crystal, symmetry, theory, remark, result
Tl₂MnCl₅Br, I4mm, SCAN+rVV10, doubtful: it includes the strain energy of another functional's geometry, ΔHf -1.21 eV atom⁻¹
Li-Cu-Ni compound Li₂CuNi₅, I4/mmm, PBEsol+SOC, doubtful: it includes the strain energy of another functional's geometry, enthalpy of mixing ΔH_mix from the Pm3̄m end members LiCu₃ and LiNi₃ 11.30 meV atom⁻¹